{"compound": "monoclinic HfO2", "system": "Br-for-O substitution (Br_{O}), O site surrounded by 3 Hf atoms averaging 2.08 Å away, m_tot(q = +3) = 0 μB, m_tot(q = +2) = 1 μB", "method": "HSE06 + one-dimensional multiphonon theory", "remark": "it has rearranged away from the named sites; a lower electronic state was found; one charge is never the lowest (negative U); from an extrapolated curve; other routes probably dominate; such values missed their lab check badly, and real capture can be far faster", "direct multiphonon capture cross-section at 300 K (electron capture at charge +3) [cm²]": 6.7e-16, "direct multiphonon capture cross-section at 150 K (electron capture at charge +3) [cm²]": 8.5e-17, "direct multiphonon capture cross-section at 450 K (electron capture at charge +3) [cm²]": 2.7e-15, "direct multiphonon capture coefficient at 300 K (electron capture at charge +3) [cm³/s]": 6.3e-09, "activation energy of the capture cross-section near 300 K (electron capture at charge +3) [eV]": 0.09}
{"compound": "hexagonal GaN", "system": "Rh-for-Ga substitution (Rh_{Ga}), spin state with total moment 2 μB for defect charge 0 and 3 μB for defect charge -1", "method": "r²SCAN + one-dimensional multiphonon theory with HSE06 coupling", "remark": "such values missed their lab check badly, and real capture can be far faster", "direct multiphonon capture cross-section at 300 K (electron capture at charge 0) [cm²]": 3.8e-16}
{"compound": "4H-SiC", "system": "Ir-for-Si substitution (Ir_{Si}), at the h site of Si, total magnetic moment 0 μ_B for q = +1 and 1 μ_B for q = 0", "method": "DD-r²SCAN + one-dimensional multiphonon theory with HSE06 coupling", "remark": "from an extrapolated curve; other routes probably dominate; such values missed their lab check badly, and real capture can be far faster", "direct multiphonon capture cross-section at 300 K (electron capture at charge +1) [cm²]": 4e-20}
{"compound": "β-Si3N4", "system": "complex formed by a P-for-Si substitution and a H interstitial (P_{Si}–H_{i}), spin state with total moment 0 μB for defect charge 0 and 1 μB for defect charge -1", "method": "r²SCAN + one-dimensional multiphonon theory with HSE06 coupling", "remark": "it has rearranged away from the named sites; one charge is never the lowest (negative U); from an extrapolated curve; such values missed their lab check badly, and real capture can be far faster", "direct multiphonon capture cross-section at 300 K (electron capture at charge 0) [cm²]": 1.3e-15}